First-principles data

Q: What does DFT-LDA give for Fe₃Pd (space group R3̄m) (with the lattice vectors of Fe₃Co)?
A: The magnetic moment is 1.6 μB/atom.

Task: estimate the WC result for Fe₂PtPd (space group Cmmm) (with the lattice vectors of Fe₂PtNi).
Answer: magnetic moment 1.6 μB/atom

Task: estimate the vdW-DF2 result for Co₇PtPd₆ (space group P4/mmm) (at 12 GPa).
Answer: magnetic moment 1.1 μB/atom

Task: estimate the PBE+U result for GdCrTeO₆ (space group P3̄1c).
Answer: magnetic moment 1.1 μB/atom

Task: estimate the DFT (r2SCAN) result for LiVTaO₄ (space group P4₃22).
Answer: magnetic moment 0.0 μB/atom

Task: estimate the DFT (PBEsol) result for HgBa₂Ca₂Mn₃O₈ (space group P4/mmm) (with the lattice vectors of HgBa₂Ca₂Cu₃O₈).
Answer: magnetic moment 0.7 μB/atom

Q: What does r2SCAN+rVV10 give for TmLi₂In (space group Fm3̄m) (with the lattice vectors of TmAu₂In)?
A: The magnetic moment is 0.4 μB/atom.

Q: What does DFT (r2SCAN) give for HfMnGe (space group P6̄2m) (uniaxial [0001] strain of +0.75%)?
A: The magnetic moment is 0.9 μB/atom.